At the PBEsol on HSE06 geometries level, Se(Si)–Se(Si) in diamond cubic Si (charge +1, spin 1/2, about D3d symmetry, nucleus: Si with 4 Si at 2.35 to 2.36 Å, 4.41 Å from the atom with the most spin, mean of 6 alike) (remark: probably depends on the cell's size; sensitive to the k-mesh; the isotropic part lacks core polarization) shows a ²⁹Si isotropic hyperfine coupling constant of -8.20 MHz and an anisotropic HF interaction constant b for ²⁹Si (defined by A∥ = a + 2b) of 0.05 MHz.
At the HSE06 level, Cl(C)–B(C) in 4H-SiC (space group P63mc, hexagonal) (4H polytype, charge -1, spin 1/2, on the hexagonal site of C and the quasi-cubic site of C, about C1 symmetry, nucleus: Si with 4 C at 1.88 to 1.90 Å and 1 Si at 2.65 Å, 2.65 Å from the atom with the most spin) (remark: rough, as it's sensitive to the k-mesh; the isotropic part lacks core polarization) shows a ²⁹Si isotropic hyperfine coupling constant of -27.9 MHz and an anisotropic HF interaction constant b for ²⁹Si (defined by A∥ = a + 2b) of -1.19 MHz.
At the PBEsol on HSE06 geometries level, Ge on Y's site next to Si on Y's site in cubic Y2O3 (space group Ia-3) (charge +1, spin 1/2, on the Y site with 6 O at a mean 2.28 Å and the Y site with 6 O at a mean 2.28 Å, about C1 symmetry, nucleus: Si with 4 O at 1.66 to 1.69 Å, part of the defect, 3.97 Å from the atom with the most spin) (remark: this charge is never the stable one; the isotropic part lacks core polarization) shows a ²⁹Si isotropic hyperfine coupling constant of -1.44 MHz and an anisotropic HF interaction constant b for ²⁹Si (defined by A∥ = a + 2b) of 0.21 MHz.
At the r²SCAN on HSE06 geometries level, Al on Si's site next to Ti on Hf's site in HfSiO4 (space group I41/amd) (charge 0, spin 1/2, about Cs symmetry, nucleus: Si with 4 O at 1.61 to 1.64 Å, 3.88 Å from the atom with the most spin) (remark: the isotropic part lacks core polarization) shows a ²⁹Si isotropic hyperfine coupling constant of 1.26 MHz and an anisotropic HF interaction constant b for ²⁹Si (defined by A∥ = a + 2b) of -0.19 MHz.
According to HSE06, a Co(Si) center in zinc-blende Si0.5Ge0.5 (an ordered alloy, charge -1, spin 1, about Cs symmetry, nucleus: Si with 4 Ge at 2.41 to 2.42 Å, 3.9 Å from the atom with the most spin, mean of 2 alike) (remark: rough, as it's sensitive to the k-mesh; the isotropic part lacks core polarization) has a ²⁹Si isotropic hyperfine coupling constant of -4.15 MHz and an anisotropic HF interaction constant b for ²⁹Si (defined by A∥ = a + 2b) of 0.98 MHz.
At the DD-PBE0 on HSE06 geometries level, a Be(Si) center in quartz (SiO2) (space group P3221, trigonal) (charge -1, spin 1/2, about C1 symmetry, nucleus: Si with 4 O at 1.61 Å, 4.25 Å from the atom with the most spin) (remark: the isotropic part lacks core polarization) shows a ²⁹Si isotropic hyperfine coupling constant of -1.59 MHz and an anisotropic HF interaction constant b for ²⁹Si (defined by A∥ = a + 2b) of -0.34 MHz.
At the DD-PBE0 on HSE06 geometries level, Hf(Si)–Al(Si) in β-Si3N4 (charge 0, spin 1/2, about Cs symmetry, nucleus: Si with 4 N at 1.69 to 1.76 Å, 3.63 Å from the atom with the most spin, mean of 2 alike) (remark: the isotropic part lacks core polarization) shows a ²⁹Si isotropic hyperfine coupling constant of 3.98 MHz and an anisotropic HF interaction constant b for ²⁹Si (defined by A∥ = a + 2b) of -0.29 MHz.
According to r²SCAN on HSE06 geometries, O(N)–B(Si) in sinoite (Si2N2O) (charge -1, spin 1/2, about C1 symmetry, nucleus: Si with 1 O at 1.61 Å and 3 N at 1.73 to 1.74 Å, 2.74 Å from the atom with the most spin) (remark: this charge is never the stable one; the isotropic part lacks core polarization) has a ²⁹Si isotropic hyperfine coupling constant of -19.9 MHz and an anisotropic HF interaction constant b for ²⁹Si (defined by A∥ = a + 2b) of -0.84 MHz.